Simulation summary

With HSE06 on r2SCAN geometries, we obtain for an O atom (bonded to 2 In and 1 Ga; to 3 In and 1 Ga without the defect; 2.84 Å from the defect) at an O vacancy holding one H (charge +1; as H on metal; the missing O was bonded to 2 In and 2 Zn; nearest metals Zn at 1.7 Å, Zn at 2.0 Å, In at 2.1 Å, In at 3.0 Å and In at 3.5 Å) in amorphous InGaZnO4 (cooled at 270 K/ps) (remark: such values missed their lab check; a learned potential made the glass) an oxygen-17 quadrupolar coupling C_Q of 4.66 MHz.